First-principles data

Formula & System & Functional & Remark & Shortest bond from adsorbate Ir to surface Ir [Å] \\
\hline
single Ir adatom on Ir(211) with F preadsorbed at 5.5 × 10¹⁴ atoms/cm² & in-plane cell area 1.09 nm² & rev-vdW-DF2 & an adsorbed state may be short-lived & 2.54 \\